Simulation summary

* TiIrSe4 [C2/m]: r2SCAN+rVV10 wavelength of the reflectance dip 540 nm, reflectance at the dip 36 %
* hexagonal Au-Zn compound AuZn₁₅ [P6̄m2]: r²SCAN ħω_p (intraband, unscreened) 6.97 eV, minimum unscreened plasma energy over polarizations 6.60 eV, lowest plasmon energy 12.22 eV, negative of the ratio of the real to the imaginary part of the permittivity at 633 nm 0.48, solar absorptance at zero transmittance 22 %, T_lum (film thickness 10 nm) 7 %
* rhombohedral Ta-Zn-Ga compound TaZn₃Ga₃ [R3̄m]: r²SCAN V/N 16.6 A^3/atom
* monoclinic V-W compound V₃W₂ [C2/m]: r²SCAN plasma energy ħω_p 5.61 eV, √⟨v_F²⟩ 4.04 ×10⁵ m/s, resistivity–mean free path product (ρλ) 7.01 ×10⁻¹⁶ Ω m², lowest plasma frequency ωp 5.31 eV, highest plasma frequency ωp in any direction 6.00 eV, ρ × λ (best axis) 6.38 ×10⁻¹⁶ Ω m²
* Ca3PdGa3Si2 [P-62m]: r²SCAN ħω_p (intraband, unscreened) 3.47 eV, minimum unscreened plasma energy over polarizations 2.88 eV, lowest plasmon energy 13.68 eV, solar absorptance at zero transmittance 45 %, T_lum (film thickness 10 nm) 18 %, energy width ΔE of the hyperbolic window 0.00 eV
* Ba2Pt6ZnSn [C2/m]: r²SCAN N_5d(EF) of Ba in states/(eV·Ba atom) 0.12, N_5d(EF) of Pt in states/(eV·Pt atom) 0.24, N_3d(EF) of Zn in states/(eV·Zn atom) 0.011, N_5s(EF) of Sn in states/(eV·Sn atom) 0.023, N_5p(EF) of Sn in states/(eV·Sn atom) 0.22
* monoclinic AuPSSe₂Tl [C2/m]: r2SCAN+rVV10 shifted to the HSE06 gap index of refraction at 589 nm for light polarized 43° from the c-axis 3.03, n (λ = 589 nm, E at 11° to a) 3.09, refractive index nb at 589 nm 3.15
* orthorhombic Sr-Ir-Al compound Sr₂Ir₃Al₉ [Cmcm]: r²SCAN bulk elastic modulus 111 GPa
* orthorhombic Ba-Sr-Ca compound BaSr₅Ca₂ [Pbam]: r²SCAN minimum strontium–calcium bond distance d_min 4.19 Å, NN Sr–Sr separation 4.21 Å, minimum barium–strontium bond distance d_min 4.26 Å
* Ca2MgZn4Al3 [P-4m2]: r²SCAN bulk elastic modulus 58 GPa
* Cs2TlMnBr6 [Fm-3m]: r2SCAN+U+rVV10 DOS at EF 0.16 per eV per atom
* orthorhombic AsScTe [Pnma]: r²SCAN elastic shear modulus 47.4 GPa, elastic modulus 117 GPa, Poisson's ratio ν 0.23, calculated density 6.09 g cm⁻³, B 73.0 GPa, universal anisotropy factor AU 0.21
* tetragonal C₁₆H₁₆BLiO₂₀ [I4̄]: HSE06 calculated bandgap 5.46 eV
* Hf2BN [Cmcm]: r²SCAN Fermi-level DOS including spin-orbit effects 0.25 per eV per atom, E_coh (SOC) 7.10 eV atom⁻¹
* rhombohedral Ru-Pt-Al compound Ru₃PtAl₄ [R3̄m]: r²SCAN wavelength of the reflectance dip 690 nm, reflectance at the dip 31 %
* orthorhombic Sc-Ga-Bi compound Sc₅Ga₂Bi₂ [Cmce]: r²SCAN net magnetic moment μ 0.10 μ_B/atom
* triclinic C₃₈H₃₀Ge₂O₂Pt [P1̄]: HSE06 calculated smallest valence-to-conduction band separation at the same k-point 2.36 eV, bandgap calculated with spin–orbit coupling (SOC) 2.33 eV, calculated minimum vertical band gap in the presence of SOC 2.38 eV
* double perovskite CoIrLa₂O₆: r2SCAN+U shifted to the HSE06 gap static index of refraction (electronic only) 2.60, high-frequency dielectric constant 6.76, refractive index n (λ = 589 nm) 1.79, zero-frequency electronic birefringence Δn(0) 0.207, refractive-index anisotropy at 589 nm 0.841, direct absorption onset at α = 1 μm⁻¹ 1.46 eV
* monoclinic GeLa₄SnTe₂ [P2/m]: HSE06 bandgap calculated with spin–orbit coupling (SOC) 0.00 eV
* trigonal CrCsO₈Se₂ [P3̄]: r²SCAN Curie–Weiss temperature -3.6 K
* CePdCuGe2 [I-4m2]: r²SCAN plasma energy ħω_p 3.90 eV, √⟨v_F²⟩ 4.58 ×10⁵ m/s, resistivity–mean free path product (ρλ) 15.9 ×10⁻¹⁶ Ω m², lowest plasma frequency ωp 3.51 eV, highest plasma frequency ωp in any direction 4.57 eV, ρ × λ (best axis) 11.1 ×10⁻¹⁶ Ω m²
* tetragonal Cu₃O₄Si [I4̄2m]: r²SCAN Cu 3d orbital occupancy per atom 9.6, occupied Cu 3d band center relative to the Fermi level -1.36 eV, Si 3p orbital occupancy per atom 0.9, occupied Si 3p band center relative to the Fermi level -6.90 eV, O 2p orbital occupancy per atom 5.2, occupied O 2p band center relative to the Fermi level -5.73 eV
* La3Rh7Au2 [R-3m]: r²SCAN DOS at EF 0.61 per eV per atom
* tetragonal potassium sodium beryllium oxide K₂Na₄Be₂O₅ [P4₂/mnm]: r²SCAN VB1–VB2 splitting 0.00 eV
* tetragonal copper silicide Cu₂Si [I4₁/amd]: r²SCAN volume-normalised absorption cross-section of a small spherical particle in water over 400–700 nm 17 μm²/μm³, volume-normalised absorption cross-section of a small spherical particle in water over 700–1350 nm 3.0 μm²/μm³
* YMnIrGe2 [I-4m2]: r²SCAN single-crystal elastic constant C11 213 GPa, single-crystal elastic constant C12 83.8 GPa, single-crystal elastic constant C13 90.6 GPa, single-crystal elastic constant C33 226 GPa, single-crystal elastic constant C44 73.7 GPa, single-crystal elastic constant C66 71.9 GPa
* monoclinic calcium yttrium iridium oxide Ca₂YIrO₆ [P2₁/c]: r²SCAN Y 4d orbital occupancy per atom 1.3, occupied Y 4d band center relative to the Fermi level -4.10 eV, Ir 5d orbital occupancy per atom 6.3, occupied Ir 5d band center relative to the Fermi level -4.67 eV, O 2p orbital occupancy per atom 5.0, occupied O 2p band center relative to the Fermi level -3.67 eV
* Cu2ZrSe3 [C2/m]: HSE06 calculated bandgap 1.06 eV
* tetragonal Sc-Cu compound ScCu₄ [I4/m]: r²SCAN absorptive part of the interband relative permittivity at 3 eV 12, absorptive part of the interband relative permittivity at 5 eV 8.5
* monoclinic Sc-Zr-Au compound ScZr₅Au₆ [Cm]: r²SCAN V/N 19.8 A^3/atom
* hexagonal C₂Mn₄SiZn [P6̄m2]: r²SCAN V/N 10.9 A^3/atom
* monoclinic BGe₂Ir₂Sr₂ [C2/m]: r²SCAN Ge quadrupolar coupling constant CQ (absolute value) 50.5 MHz, highest nuclear quadrupole resonance frequency of germanium 8.31 MHz, electric field gradient (EFG) Vzz at boron nuclei -2.70 ×10²¹ V/m², asymmetry parameter η of the B EFG tensor 0.18, B quadrupolar coupling constant CQ (absolute value) 2.65 MHz, highest nuclear quadrupole resonance frequency of boron 1.33 MHz